{"compound": "clean (0001) surface of ruthenium", "system": "bis(cyclopentadienyl)ruthenium adsorbed on a full inhibitor layer of butylphosphonic acid (bound by BuPO3H2 → PC4H10O3* + ½ H2; 5.7 per nm²), A = 1.57 nm², P = 10 Pa", "method": "transition-state theory on r2SCAN+rVV10", "remark": "not checked against measurements; the reference layer relaxed to a lower form; with estimated vibrations", "log10 of the equilibrium fractional coverage by the intact molecule, ignoring reactions (250 °C)": -6.7}
{"compound": "OH-terminated amorphous SiO2 (4.1 groups/nm²) with Mo(CO)5* from Mo(CO)6 adsorption (CO given off as the byproduct)", "system": "H2 adsorbed, A = 1.45 nm², P = 10 Pa", "method": "transition-state theory on ωB97M-V//r2SCAN+rVV10", "remark": "not checked against measurements; one patch of a glass that a learned potential made; the slab has a lower form", "log10 of the equilibrium fractional coverage by the intact molecule, ignoring reactions (250 °C)": -6.5}
{"compound": "amorphous HfO2 with 6.7 OH per nm²", "system": "tetrakis(dimethylamido)hafnium adsorbed on a full inhibitor layer of pyrrole (bound by pyrrole + OH* → C4H4N* + H2O; 3.3 per nm²), less one molecule per cell,, 1.19 nm² cell, gas at 10 Pa", "method": "transition-state theory on r2SCAN+rVV10", "remark": "not checked against measurements; one patch of a glass that a learned potential made; with estimated vibrations", "log10 of the equilibrium fractional coverage by the intact molecule, ignoring reactions (250 °C)": -4.6}
{"compound": "non-crystalline Ta2O5 with 4.7 surface OH groups per square nanometer", "system": "tetrakis(ethylmethylamido)hafnium adsorbed, A = 1.27 nm², P = 10 Pa", "method": "transition-state theory on ωB97M-V//r2SCAN+rVV10", "remark": "not checked against measurements; crowded by its periodic images; one patch of a glass that a learned potential made; the slab has a lower form", "log10 of the equilibrium fractional coverage by the intact molecule, ignoring reactions (250 °C)": 0.0}
{"compound": "clean TiN(100)", "system": "tricarbonyl(2,3-dimethylbutadiene)ruthenium adsorbed on a full inhibitor layer of bis(dimethylamino)dimethylsilane (bound by SiMe2(NMe2)2 → SiC4H12N* + C2H6N*; 1.1 per nm²), A = 1.78 nm², P = 10 Pa", "method": "transition-state theory on rev-vdW-DF2//r2SCAN+rVV10", "remark": "not checked against measurements; with estimated vibrations", "log10 of the equilibrium fractional coverage by the intact molecule, ignoring reactions (250 °C)": -11.2}
{"compound": "clean (111) surface of copper", "system": "tricarbonyl(trimethylenemethane)ruthenium adsorbed on a full inhibitor layer of 1-octanethiol (bound by OctSH → C8H17S* + ½ H2; 6.1 per nm²), A = 1.48 nm², P = 10 Pa", "method": "transition-state theory on r2SCAN+rVV10", "remark": "not checked against measurements; with estimated vibrations", "log10 of the equilibrium fractional coverage by the intact molecule, ignoring reactions (250 °C)": -11.5}
{"compound": "non-crystalline InGaZnO4 with 6.9 surface OH groups per square nanometer", "system": "MoO2Cl2 adsorbed on a full inhibitor layer of butanethiol (bound by BuSH + OH* → C4H9S* + H2O; 5.2 per nm²), less one molecule per cell,, A = 1.16 nm², P = 10 Pa", "method": "transition-state theory on HSE06-D3(BJ)//r2SCAN+rVV10", "remark": "not checked against measurements; one patch of a glass that a learned potential made; the slab has a lower form; with estimated vibrations", "log10 of the equilibrium fractional coverage by the intact molecule, ignoring reactions (400 °C)": -7.9}
{"compound": "wurtzite CoO(0001) with 5.7 bridging OH per nm² (a model of cobalt's native oxide)", "system": "MoO2Cl2 adsorbed, 1.40 nm² cell, gas at 10 Pa", "method": "transition-state theory on HSE06-D3(BJ)//r2SCAN+rVV10", "remark": "not checked against measurements; includes a rearrangement of the surface", "log10 of the equilibrium fractional coverage by the intact molecule, ignoring reactions (250 °C)": 0.0}
{"compound": "clean (110) surface of tungsten", "system": "MoOF4 adsorbed on a full inhibitor layer of bis(dimethylamino)dimethylsilane (bound by SiMe2(NMe2)2 → SiC4H12N* + C2H6N*; 1.3 per nm²), less one molecule per cell,, A = 1.48 nm², P = 10 Pa", "method": "transition-state theory on optB88-vdW//r2SCAN+rVV10", "remark": "not checked against measurements; with estimated vibrations", "log10 of the equilibrium fractional coverage by the intact molecule, ignoring reactions (400 °C)": 0.0}
{"compound": "a-Si3N4 surface bearing 4.3 NH2 groups and 4.3 NH groups per nm²", "system": "MoCl5 adsorbed on a full inhibitor layer of pinacolborane (bound by HBpin + H* → BC6H12O2* + H2; 1.7 per nm²), A = 1.16 nm², P = 10 Pa", "method": "transition-state theory on rev-vdW-DF2//r2SCAN+rVV10", "remark": "not checked against measurements; one patch of a glass that a learned potential made; the slab has a lower form; with estimated vibrations", "log10 of the equilibrium fractional coverage by the intact molecule, ignoring reactions (400 °C)": -7.8}
{"compound": "hydroxylated monoclinic ZrO2(-111), with 4.5 bridging OH per nm²", "system": "tetrakis(dimethylamido)zirconium adsorbed on a full inhibitor layer of (dimethylamino)trimethylsilane (bound by SiMe3(NMe2) + H* → SiC3H9* + C2H7N; 3.0 per nm²), less one molecule per cell,, 1.33 nm² cell, gas at 10 Pa", "method": "transition-state theory on r2SCAN+rVV10", "remark": "not checked against measurements; with estimated vibrations", "log10 of the equilibrium fractional coverage by the intact molecule, ignoring reactions (250 °C)": -8.2}
{"compound": "non-crystalline Al2O3 with 7.2 surface OH groups per square nanometer", "system": "MoCl5 adsorbed on a full inhibitor layer of pivalic acid (bound by tBuCOOH + OH* → C5H9O2* + H2O; 3.6 per nm²), less one molecule per cell,, A = 1.11 nm², P = 10 Pa", "method": "transition-state theory on optB88-vdW//r2SCAN+rVV10", "remark": "not checked against measurements; one patch of a glass that a learned potential made; the slab has a lower form; with estimated vibrations", "log10 of the equilibrium fractional coverage by the intact molecule, ignoring reactions (400 °C)": -5.9}
{"compound": "Si(100)-(2×1) with H-Si-Si-H surface dimers (one H per dimer atom)", "system": "butanethiol adsorbed, A = 1.18 nm², P = 10 Pa", "method": "transition-state theory on ωB97M-V//r2SCAN+rVV10", "remark": "not checked against measurements", "log10 of the equilibrium fractional coverage by the intact molecule, ignoring reactions (250 °C)": -8.7}
{"compound": "amorphous WO3, OH coverage 4.1 nm⁻² (native WOx model)", "system": "acetylacetone (enol) adsorbed, A = 1.46 nm², P = 10 Pa", "method": "transition-state theory on optB88-vdW//r2SCAN+rVV10", "remark": "not checked against measurements; one patch of a glass that a learned potential made", "log10 of the equilibrium fractional coverage by the intact molecule, ignoring reactions (250 °C)": -4.4}
{"compound": "bare Mo(110)", "system": "diethyl sulfide adsorbed, 1.12 nm² cell, gas at 10 Pa", "method": "transition-state theory on optB88-vdW//r2SCAN+rVV10", "remark": "not checked against measurements", "log10 of the equilibrium fractional coverage by the intact molecule, ignoring reactions (250 °C)": 0.0}
{"compound": "bare C54-TiSi2(001)", "system": "tetrakis(dimethylamido)hafnium adsorbed on a full inhibitor layer of trimethoxy(propyl)silane (bound by Si(nPr)(OMe)3 → SiC5H13O2* + CH3O*; 1.3 per nm²), 1.57 nm² cell, gas at 10 Pa", "method": "transition-state theory on r2SCAN+rVV10", "remark": "not checked against measurements; the slab has a lower form; with estimated vibrations", "log10 of the equilibrium fractional coverage by the intact molecule, ignoring reactions (250 °C)": -8.5}
{"compound": "bare Co(0001)", "system": "tetrakis(dimethylamido)hafnium adsorbed on a full inhibitor layer of acetic acid (bound by AcOH → C2H3O2* + ½ H2; 6.8 per nm²), 1.47 nm² cell, gas at 10 Pa", "method": "transition-state theory on rev-vdW-DF2//r2SCAN+rVV10", "remark": "not checked against measurements; with estimated vibrations", "log10 of the equilibrium fractional coverage by the intact molecule, ignoring reactions (250 °C)": -10.7}